| crystal | symmetry | method | volume [Å³ per atom] |
|---|---|---|---|
| Na2MnO2 | #15 | r2SCAN | 13.1 |
| Ca4Ti4O11 | #1 | r2SCAN+U | 11.9 |